Calculated properties

r2SCAN+rVV10 run on C10H10Br4MnN2 (#15) finished: B/G ratio = 2.85, speed of longitudinal sound waves = 3.66 km/s, transverse acoustic velocity = 1.79 km/s, average speed of sound = 2.01 km/s, Debye characteristic temperature = 260 K, minimum lattice thermal conductivity = 0.76 W/(m·K)
r2SCAN+rVV10 run on C9H14ClNO4 (#2) finished: B/G ratio = 1.89, speed of longitudinal sound waves = 3.66 km/s, transverse acoustic velocity = 2.04 km/s, average speed of sound = 2.27 km/s, Debye characteristic temperature = 328 K, minimum lattice thermal conductivity = 1.0 W/(m·K)
DFT (r2SCAN) run on Ba3ZnGe2O8 (#164) finished: B/G ratio = 2.42, speed of longitudinal sound waves = 5.03 km/s, transverse acoustic velocity = 2.60 km/s, average speed of sound = 2.91 km/s, Debye characteristic temperature = 351 K, minimum lattice thermal conductivity = 0.94 W/(m·K)
DFT (r2SCAN) run on LaAu2GeSi (#107) (remark: metallic, and in good metals electrons carry most of the heat) finished: B/G ratio = 2.28, speed of longitudinal sound waves = 4.03 km/s, transverse acoustic velocity = 2.12 km/s, average speed of sound = 2.37 km/s, Debye characteristic temperature = 259 K, minimum lattice thermal conductivity = 0.62 W/(m·K)